HSE gives P on Se's site next to a vacancy of Se in 2H-WSe2 [P63/mmc] (2H polytype, at the measured lattice, charge 0, C3v symmetry) an interatomic distance d_P–W from the defect P, averaged over 3 adjacent W atoms of 2.345 Å.